DFT results

* amorphous In-Ga-Zn oxide (In:Ga:Zn = 2:1:3), H atom (of a hydroxyl; nearest O at 0.993 and 1.76 Å; its O has In at 2.16 Å (which has 6 O), Zn at 2.21 Å (5 O), In at 2.27 Å (6 O)) at interstitial H (charge -1; as a hydroxyl; nearest metals Zn at 2.4 Å, Ga at 2.4 Å, In at 2.6 Å, In at 2.8 Å and Zn at 3.0 Å): LAK on r²SCAN geometries (remark: such values missed their lab check, which had only other elements; a learned potential made the glass; metals trap two of the electrons, and in HSE06 such forms are almost never as stable as charge +1) quadrupole coupling C_Q of ²H 0.208 MHz, field-gradient asymmetry η 0.06
* a-Ga-Zn-O (cation ratio Ga:Zn = 2:1), H atom (neighbours Ga at 1.63 Å (which has 4 O), Zn at 1.65 Å (3 O); nearest O at 2.55 and 2.60 Å) at an O vacancy holding one H (charge -1; as H on metal; the missing O was bonded to 2 Ga and 1 Zn; nearest metals Zn at 1.8 Å, Ga at 1.8 Å, Ga at 2.4 Å, Ga at 3.0 Å and Ga at 3.2 Å): LAK on r²SCAN geometries (remark: such values missed their lab check, which had only other elements; a learned potential made the glass; it may ionize in a larger cell; metals trap two of the electrons) quadrupole coupling C_Q of ²H 0.096 MHz, field-gradient asymmetry η 0.26
* a-Ga-Zn-O (cation ratio Ga:Zn = 5:1), H atom (of a hydroxyl; nearest O at 0.997 and 1.71 Å; its O has Ga at 1.86 Å (which has 5 O), Ga at 1.94 Å (5 O)) at interstitial H (charge +1; as a hydroxyl; nearest metals Ga at 2.3 Å, Ga at 2.3 Å, Ga at 2.5 Å, Ga at 3.3 Å and Ga at 3.3 Å): LAK on r²SCAN geometries (remark: such values missed their lab check, which had only other elements; a learned potential made the glass) quadrupole coupling C_Q of ²H 0.196 MHz, field-gradient asymmetry η 0.20
* a-In-Zn-O (cation ratio In:Zn = 1:1), H atom (neighbours Zn at 1.77 Å (which has 3 O), In at 2.00 Å (5 O); nearest O at 2.85 and 2.88 Å) at an O vacancy holding one H (charge +1; as H on metal; the missing O was bonded to 1 In and 3 Zn; nearest metals Zn at 2.0 Å, In at 2.2 Å, Zn at 2.3 Å, In at 3.0 Å and Zn at 3.1 Å): r2SCAN (remark: such values missed their lab check, which had only other elements; a learned potential made the glass; includes a lasting rearrangement of the glass) quadrupole coupling C_Q of ²H 0.038 MHz, field-gradient asymmetry η 0.46
* Ga2O3 in the amorphous state, H atom (neighbours Ga at 1.65 Å (which has 4 O), Ga at 2.10 Å (4 O); nearest O at 2.48 and 2.55 Å) at an O vacancy holding one H (charge +1; as H on metal; the missing O was bonded to 3 Ga; nearest metals Ga at 1.9 Å, Ga at 2.1 Å, Ga at 2.1 Å, Ga at 3.0 Å and Ga at 3.2 Å): r2SCAN (remark: such values missed their lab check, which had only other elements; a learned potential made the glass) quadrupole coupling C_Q of ²H 0.056 MHz, field-gradient asymmetry η 0.34
* a-In-Ga-O (cation ratio In:Ga = 1:1), H atom (neighbours In at 1.84 Å (which has 5 O), In at 1.99 Å (5 O); nearest O at 2.46 and 2.52 Å) at an O vacancy holding one H (charge -1; as H on metal; the missing O was bonded to 1 In and 2 Ga; nearest metals Ga at 1.6 Å, Ga at 1.6 Å, In at 2.3 Å, In at 3.4 Å and Ga at 3.6 Å): HSE06 on r²SCAN geometries (remark: such values missed their lab check, which had only other elements; a learned potential made the glass; metals trap two of the electrons, and in HSE06 such forms are almost never as stable as charge +1) quadrupole coupling C_Q of ²H 0.043 MHz, field-gradient asymmetry η 0.52
* amorphous InGaZnO4 generated with a cooling rate of 3 K/ps, H atom (of a hydroxyl; nearest O at 1.002 and 1.65 Å; its O has Ga at 1.83 Å (which has 4 O), Zn at 1.97 Å (5 O)) at interstitial H (charge -1; as a hydroxyl; nearest metals Ga at 2.4 Å, Zn at 2.4 Å, In at 2.5 Å, In at 2.8 Å and Ga at 3.3 Å): HSE06 on r²SCAN geometries (remark: such values missed their lab check, which had only other elements; a learned potential made the glass; it may ionize in a larger cell; metals trap two of the electrons, and in HSE06 such forms are almost never as stable as charge +1; includes a lasting rearrangement of the glass) quadrupole coupling C_Q of ²H 0.185 MHz, field-gradient asymmetry η 0.13
* amorphous In-Ga-Zn oxide (In:Ga:Zn = 4:1:1), H atom (neighbours Ga at 1.65 Å (which has 3 O), In at 2.09 Å (5 O); nearest O at 2.64 and 2.67 Å) at an O vacancy holding one H (charge +1; as H on metal; the missing O was bonded to 2 In, 1 Ga and 1 Zn; nearest metals Ga at 1.9 Å, In at 2.3 Å, Zn at 2.5 Å, In at 2.7 Å and In at 3.9 Å): LAK on r²SCAN geometries (remark: such values missed their lab check, which had only other elements; a learned potential made the glass) quadrupole coupling C_Q of ²H 0.071 MHz, field-gradient asymmetry η 0.17
* amorphous In-Ga-Zn-O (In:Ga:Zn = 3:1:1), H atom (neighbours Zn at 1.64 Å (which has 3 O), In at 1.85 Å (5 O); nearest O at 2.36 and 2.66 Å) at an O vacancy with one H 4.0 Å away (charge -1; as H on metal; the missing O was bonded to 2 In and 2 Zn; the metals nearest to the vacant site are Ga at 1.6 Å, In at 1.6 Å, Zn at 2.1 Å, Ga at 3.2 Å and Zn at 3.4 Å): LAK on r²SCAN geometries (remark: such values missed their lab check, which had only other elements; a learned potential made the glass; it may ionize in a larger cell; metals trap two of the electrons, and in HSE06 such forms are almost never as stable as charge +1) quadrupole coupling C_Q of ²H 0.092 MHz, field-gradient asymmetry η 0.03
* a-In-Ga-O (cation ratio In:Ga = 2:1), H atom (neighbours Ga at 1.86 Å (which has 4 O), In at 1.89 Å (6 O); nearest O at 2.55 and 2.62 Å) at an O vacancy holding one H (charge -1; as H on metal; the missing O was bonded to 2 In and 1 Ga; nearest metals Ga at 1.9 Å, In at 2.1 Å, In at 2.3 Å, In at 3.2 Å and Ga at 3.3 Å): LAK on r²SCAN geometries (remark: such values missed their lab check, which had only other elements; a learned potential made the glass; metals trap two of the electrons, and in HSE06 such forms are almost never as stable as charge +1) quadrupole coupling C_Q of ²H 0.060 MHz, field-gradient asymmetry η 0.22
* a-In-Zn-O (cation ratio In:Zn = 5:1), H atom (neighbours Zn at 1.72 Å (which has 4 O), In at 2.05 Å (4 O); nearest O at 2.79 and 2.85 Å) at an O vacancy holding two H (charge 0; as two H on metals; the missing O was bonded to 2 In and 1 Zn; nearest metals Zn at 1.9 Å, In at 2.2 Å, In at 2.4 Å, Zn at 3.2 Å and In at 3.4 Å): HSE06 on r²SCAN geometries (remark: such values missed their lab check, which had only other elements; a learned potential made the glass; the structure isn't a minimum in HSE06) quadrupole coupling C_Q of ²H 0.042 MHz, field-gradient asymmetry η 0.60
* amorphous In-Ga-Zn oxide (In:Ga:Zn = 2:1:2), H atom (neighbours In at 1.87 Å (which has 5 O), Zn at 1.93 Å (4 O); nearest O at 2.58 and 2.66 Å) at an O vacancy holding one H (charge -1; as H on metal; the missing O was bonded to 1 In, 1 Ga and 1 Zn; nearest metals Ga at 1.8 Å, Zn at 1.9 Å, Zn at 2.5 Å, In at 2.7 Å and Ga at 3.6 Å): HSE06 on r²SCAN geometries (remark: such values missed their lab check, which had only other elements; a learned potential made the glass; it may ionize in a larger cell; metals trap two of the electrons, and in HSE06 such forms are almost never as stable as charge +1) quadrupole coupling C_Q of ²H 0.034 MHz, field-gradient asymmetry η 0.77
* a-Ga-Zn-O (cation ratio Ga:Zn = 1:5), H atom (neighbours Zn at 1.66 Å (which has 3 O), Zn at 1.67 Å (3 O); nearest O at 2.71 and 2.74 Å) at an O vacancy holding one H (charge +1; as H on metal; the missing O was bonded to 4 Zn; nearest metals Zn at 1.9 Å, Zn at 2.0 Å, Zn at 2.0 Å, Zn at 2.4 Å and Zn at 3.1 Å): HSE06 on r²SCAN geometries (remark: such values missed their lab check, which had only other elements; a learned potential made the glass) quadrupole coupling C_Q of ²H 0.059 MHz, field-gradient asymmetry η 0.56
* amorphous In-Ga-Zn-O (In:Ga:Zn = 1:3:2), H atom (neighbours In at 1.88 Å (which has 5 O), In at 1.95 Å (4 O); nearest O at 2.84 and 2.85 Å) at an O vacancy holding one H (charge +1; as H on metal; the missing O was bonded to 2 In and 1 Ga; nearest metals In at 1.9 Å, In at 2.1 Å, Ga at 2.8 Å, Zn at 3.3 Å and Ga at 3.4 Å): r2SCAN (remark: such values missed their lab check, which had only other elements; a learned potential made the glass) quadrupole coupling C_Q of ²H 0.064 MHz, field-gradient asymmetry η 0.15
* amorphous In-Ga-Zn-O (In:Ga:Zn = 1:4:1), H atom (neighbours Zn at 1.70 Å (which has 3 O), Ga at 1.80 Å (3 O); nearest O at 2.45 and 2.62 Å) at an O vacancy holding one H (charge -1; as H on metal; the missing O was bonded to 2 Ga and 1 Zn; nearest metals Ga at 1.3 Å, Ga at 1.7 Å, Zn at 2.1 Å, Ga at 3.0 Å and Ga at 3.5 Å): HSE06 on r²SCAN geometries (remark: such values missed their lab check, which had only other elements; a learned potential made the glass; metals trap two of the electrons, and in HSE06 such forms are almost never as stable as charge +1) quadrupole coupling C_Q of ²H 0.050 MHz, field-gradient asymmetry η 0.57
* amorphous In-Ga-Zn-O (In:Ga:Zn = 2:3:1), H atom (neighbours Ga at 1.59 Å (which has 3 O), In at 1.99 Å (4 O); nearest O at 2.56 and 2.64 Å) at an O vacancy holding two H (charge 0; as two H on metals; the missing O was bonded to 2 In and 1 Ga; nearest metals Ga at 1.8 Å, In at 2.1 Å, In at 2.5 Å, Ga at 3.0 Å and Zn at 3.0 Å): r2SCAN (remark: such values missed their lab check, which had only other elements; a learned potential made the glass) quadrupole coupling C_Q of ²H 0.089 MHz, field-gradient asymmetry η 0.09